Computed values

nickel titanium molybdenum sulfide NiTi2Mo14S31 (space group #1), (001) slab by r2SCAN meta-GGA → adsorption energy of whole H2O in r2SCAN -1.03 eV
tantalum gold aluminum carbide Ta2Au2Al2C (space group #164), (0001) slab by r2SCAN meta-GGA → adsorption energy of whole H2O in r2SCAN -0.23 eV
Bi24Pb3S4Se12Te12Th (001) (space group #8) by r2SCAN meta-GGA → adsorption energy of whole H2O in r2SCAN -0.67 eV
La3PbS12Sb4 (100) (space group #1) by r2SCAN meta-GGA → adsorption energy of whole H2O in r2SCAN -0.87 eV
V4Pt2C3 (space group P-3m1), (0001) surface by r2SCAN meta-GGA → adsorption energy of whole H2O in r2SCAN -0.30 eV